Calculated properties

| Formula | Space group | Case | Theory | d_min(B–Al), q = 0 [Å] | Magnitude of the B displacement from its lattice site for defect charge 0 [Å] | d_min(B–Al), q = -1 [Å] | Magnitude of the B displacement from its lattice site for defect charge -1 [Å] | d_min(B–Al), q = -2 [Å] | Magnitude of the B displacement from its lattice site for defect charge -2 [Å] |
|---|---|---|---|---|---|---|---|---|---|
| tetragonal Al2SbAs | P-4m2 | B at the As position (BAs), an ordered alloy | DFT-HSE06 | 2.09 | 0.01 | 2.15 | 0.05 | 2.10 | 0.01 |